With PBEsol, we obtain for cubic PuB12 (space group Fm-3m) (+3% [001] uniaxial strain) a calculated band gap of 0.0 eV.

With r2SCAN+rVV10, we obtain for orthorhombic HfSiC2 (space group Pmm2) an enthalpy of formation of 0.4 eV atom⁻¹.

Calculations on rhombohedral Ti2CuAl2 (space group R3m) (-2% [0001] uniaxial strain) with r2SCAN yield a lattice parameter a of 2.889 Å, a lattice parameter c of 32.30 Å, a theoretical density of 4.551 g/cm3, a mean nearest-neighbour (NN) spacing of 2.669 Å, a distance from aluminum to the closest atom in its first coordination shell of 2.545 Å and a d_max from Al to its first coordination shell of 2.889 Å.

With rVV10, we obtain for triclinic C22H18Cl2N2Pd (space group P-1) (2 GPa) (remark: without LO-TO splitting) a highest Γ-point phonon frequency of 3140 cm-1.

With PET-MAD-S 1.6 (machine-learned potential), we obtain for monoclinic Ti4Mo3 (space group Cm) an arithmetic mean of the Voigt and Reuss shear moduli of 47.76 GPa, a Young's modulus (Voigt–Reuss–Hill average) of 129.2 GPa, a VRH Poisson's ratio of 0.352, a longitudinal wave speed c_L in a polycrystal of 5.498 km s⁻¹, a speed of sound (shear waves, polycrystal) of 2.628 km s⁻¹ and a θ_D from elastic constants of 346.0 K.

Calculations on cubic Ag2CaGe (space group Fm-3m) with HSE06 yield a stiffness matrix element C44 of 19.68 GPa and a VRH Poisson's ratio of 0.449.

With HSE06, we obtain for ScInSe2O8 (space group P-3m1) (remark: doubtful: it includes the strain energy of another functional's geometry) an enthalpy of formation of -1.4 eV atom⁻¹.

With HSE06+D3, we obtain for C7H5P (space group Pc) (on the lattice of C7H5As) a calculated direct gap E_g,dir of 4.175 eV, an arithmetic mean of the Voigt and Reuss shear moduli of 2.47 GPa, a Young's modulus (Voigt–Reuss–Hill average) of 6.33 GPa and a VRH Poisson's ratio of 0.281.